Calculated properties

zincite (ZnO), zinc-site silicon complexed with zinc-site silver, charge +2, spin 1/2, about C1 symmetry, nucleus: Zn with 4 O at 1.96 to 1.98 Å, 3.1 Å from the atom with the most spin / r²SCAN on HSE06 geometries (remark: the sign means little, as η is near 1) / quadrupole coupling constant of ⁶⁷Zn: -4.89 MHz